DFT results

Within r2SCAN, a Si vacancy near the interface of SiO2 on the polar faces of 4H-SiC (5.8 Å into the 4H-SiC from interface 1, the Si face, (0001), of 4H-SiC against SiO2, at a site bonded to 4 C) (remark: one site in one model; a metastable level in HSE06; the defect moves or rebonds away from this site; the same calculation in HSE06 missed its lab check) is found to have a thermodynamic transition level ε(0/-1) relative to the 4H-SiC valence band maximum of 1.77 eV.